Simulation summary

amorphous In-Ga-Zn oxide (In:Ga:Zn = 2:1:1), In atom (with a share of the trapped electrons; neighbours O at 2.16, 2.18, 2.19, 2.23 and 2.65 Å; nearest metal In at 2.83 Å; 5.0 Å from the defect) at interstitial H (charge -1; as a hydroxyl; nearest metals Zn at 2.3 Å, In at 2.6 Å, In at 2.7 Å, In at 3.0 Å and In at 3.0 Å) | DFT (r2SCAN) (remark: such values missed their lab check, which had only other elements; a learned potential made the glass; it may ionize in a larger cell; metals trap two of the electrons, and in HSE06 such forms are almost never as stable as charge +1; the sign means little, as η is near 1) | C_Q(¹¹⁵In): 216 MHz | electric field gradient asymmetry parameter: 0.86
non-crystalline In-Zn oxide of metal composition In:Zn = 1:1, In atom (neighbours O at 2.11, 2.12, 2.15, 2.19, 2.24 and 2.36 Å; nearest metal In at 3.12 Å; 2.94 Å from the defect) at interstitial H (charge +1; as a hydroxyl; nearest metals Zn at 2.5 Å, Zn at 2.5 Å, In at 2.8 Å, In at 2.9 Å and In at 3.1 Å) | DFT (r2SCAN) (remark: such values missed their lab check, which had only other elements; a learned potential made the glass) | C_Q(¹¹⁵In): 66 MHz | electric field gradient asymmetry parameter: 0.47
amorphous In-Ga-Zn oxide (In:Ga:Zn = 4:1:1), In atom (bonded to 5 O at 2.08 to 2.27 Å), defect-free, quenched sample 2 | HSE06 on r2SCAN geometries (remark: such values missed their lab check, which had only other elements; a learned potential made the glass) | C_Q(¹¹⁵In): -99 MHz
amorphous In-Ga-Zn oxide (In:Ga:Zn = 4:2:3), In atom (bonded to 5 O at 2.04 to 2.17 Å), defect-free, quenched sample 6 | DFT (r2SCAN) (remark: such values missed their lab check, which had only other elements; a learned potential made the glass) | C_Q(¹¹⁵In): -122 MHz | electric field gradient asymmetry parameter: 0.37
amorphous In-Ga oxide (In:Ga = 1:1), In atom (bonded to 5 O at 2.09 to 2.31 Å), defect-free, quenched sample 2 | r2SCAN with semicore states (remark: such values missed their lab check, which had only other elements; a learned potential made the glass) | C_Q(¹¹⁵In): -242 MHz
amorphous In-Ga-Zn oxide (In:Ga:Zn = 10:1:1), In atom (bonded to 6 O; 2.65 Å from the defect) at an O vacancy holding two H (charge +2; as one H on metal and a hydroxyl; the missing O was bonded to 4 In; nearest metals In at 2.1 Å, In at 2.2 Å, In at 2.3 Å, In at 2.3 Å and In at 3.4 Å) | LAK on r2SCAN geometries (remark: such values missed their lab check, which had only other elements; a learned potential made the glass) | C_Q(¹¹⁵In): 194 MHz
non-crystalline In-Zn oxide of metal composition In:Zn = 2:1, In atom (bonded to 5 O; to 6 O without the defect; 2.24 Å from the defect) at an O vacancy holding one H (charge -1; as H on metal; the missing O was bonded to 3 In and 1 Zn; nearest metals Zn at 1.8 Å, In at 1.8 Å, In at 2.2 Å, Zn at 2.9 Å and In at 3.2 Å) | LAK on r2SCAN geometries (remark: such values missed their lab check, which had only other elements; a learned potential made the glass; it may ionize in a larger cell; metals trap two of the electrons, and in HSE06 such forms are almost never as stable as charge +1) | C_Q(¹¹⁵In): 256 MHz
a-InGaZnO4 obtained at a quenching rate of 270 K ps⁻¹, In atom (neighbours O at 2.11, 2.19, 2.21, 2.23 and 2.41 Å; H at 1.76 Å; nearest metal Ga at 3.01 Å; 1.76 Å from the defect) at interstitial H (charge -1; as H on metal; nearest metals In at 1.8 Å, In at 2.8 Å, Zn at 3.1 Å, Ga at 3.1 Å and Zn at 3.3 Å) | HSE06 on r2SCAN geometries (remark: such values missed their lab check, which had only other elements; a learned potential made the glass; usually not the lowest form at this charge) | C_Q(¹¹⁵In): -337 MHz | electric field gradient asymmetry parameter: 0.21
amorphous oxide with a metal composition of In:Ga:Zn = 5:1:6, In atom (with a share of the trapped electrons; neighbours O at 2.10, 2.12 and 2.15 Å; nearest metal Zn at 2.91 Å; 3.0 Å from the defect) at interstitial H (charge -1; as a hydroxyl; nearest metals In at 2.5 Å, In at 2.6 Å, Zn at 2.6 Å, Zn at 2.7 Å and In at 2.9 Å) | DFT (r2SCAN) (remark: such values missed their lab check, which had only other elements; a learned potential made the glass; it may ionize in a larger cell; metals trap two of the electrons, and in HSE06 such forms are almost never as stable as charge +1; includes a lasting rearrangement of the glass) | C_Q(¹¹⁵In): 307 MHz | electric field gradient asymmetry parameter: 0.28
amorphous oxide with a metal composition of In:Ga:Zn = 1:3:2, In atom (bonded to 5 O; 2.68 Å from the defect) at interstitial H (charge +1; as a hydroxyl; nearest metals Ga at 2.3 Å, Zn at 2.7 Å, In at 2.7 Å, Ga at 2.9 Å and In at 2.9 Å) | LAK on r2SCAN geometries (remark: such values missed their lab check, which had only other elements; a learned potential made the glass) | C_Q(¹¹⁵In): 295 MHz
amorphous In2O3 (a-In2O3), In atom (bonded to 6 O at 2.19 to 2.26 Å), melt-quench model no. 3, without defects | LAK on r2SCAN geometries (remark: such values missed their lab check, which had only other elements; a learned potential made the glass) | C_Q(¹¹⁵In): -84 MHz
amorphous oxide with a metal composition of In:Ga:Zn = 2:1:3, In atom (bonded to 5 O; to 6 O without the defect; 2.10 Å from the defect) at an O vacancy (charge 0; the missing O was bonded to 2 In and 1 Zn; nearest metals Zn at 1.7 Å, In at 1.9 Å, In at 2.1 Å, In at 3.3 Å and Zn at 3.5 Å) | LAK on r2SCAN geometries (remark: such values missed their lab check, which had only other elements; a learned potential made the glass; it may ionize in a larger cell) | C_Q(¹¹⁵In): 285 MHz
amorphous In-Ga-Zn oxide (In:Ga:Zn = 1:2:1), In atom (bonded to 6 O; 3.85 Å from the defect) at an O vacancy (charge 0; the missing O was bonded to 1 In, 2 Ga and 1 Zn; nearest metals In at 1.4 Å, Ga at 1.8 Å, Zn at 2.5 Å, Ga at 2.5 Å and Ga at 3.5 Å) | HSE06 on r2SCAN geometries (remark: such values missed their lab check, which had only other elements; a learned potential made the glass) | C_Q(¹¹⁵In): 83 MHz
amorphous oxide with a metal composition of In:Ga:Zn = 5:1:3, In atom (bonded to 6 O at 2.12 to 2.44 Å), melt-quench model no. 2, without defects | HSE06 on r2SCAN geometries (remark: such values missed their lab check, which had only other elements; a learned potential made the glass) | C_Q(¹¹⁵In): -190 MHz
amorphous In-Ga-Zn oxide (In:Ga:Zn = 2:2:1), In atom (with a share of the trapped electrons; neighbours O at 2.13, 2.22 and 2.32 Å; nearest metal In at 2.77 Å; 4.4 Å from the defect) at interstitial H (charge -1; as a hydroxyl; nearest metals In at 2.5 Å, In at 2.7 Å, Ga at 2.8 Å, In at 2.8 Å and In at 2.9 Å) | LAK on r2SCAN geometries (remark: such values missed their lab check, which had only other elements; a learned potential made the glass; metals trap two of the electrons, and in HSE06 such forms are almost never as stable as charge +1) | C_Q(¹¹⁵In): -336 MHz | electric field gradient asymmetry parameter: 0.43
amorphous oxide with a metal composition of In:Ga:Zn = 3:1:2, In atom (bonded to 6 O; 3.92 Å from the defect) at an O vacancy holding two H (charge 0; as two H on metals; the missing O was bonded to 2 In, 1 Ga and 1 Zn; nearest metals In at 2.1 Å, In at 2.1 Å, Ga at 2.3 Å, Zn at 2.8 Å and Ga at 3.3 Å) | DFT (r2SCAN) (remark: such values missed their lab check, which had only other elements; a learned potential made the glass; includes a lasting rearrangement of the glass) | C_Q(¹¹⁵In): 248 MHz | electric field gradient asymmetry parameter: 0.63